At the hybrid DFT (HSE06) level, a defect pair of substitutional Na on the Mg site and H in an interstitial position in rock-salt magnesium monoxide (charge -1, spin 1/2, about C3v symmetry, nucleus: Na with 1 H at 1.84 Å and 6 O at 2.18 to 2.30 Å, part of the defect, 1.84 Å from the atom with the most spin) (remark: this charge is never the stable one) shows a ²³Na NQCC of -0.82 MHz, an EFG asymmetry (Vxx − Vyy)/Vzz of 0.00, a net unpaired spin inside the atomic Voronoi polyhedron of 0.002 electrons and a p-orbital spin population in the atom's PAW sphere of 0.002 electrons.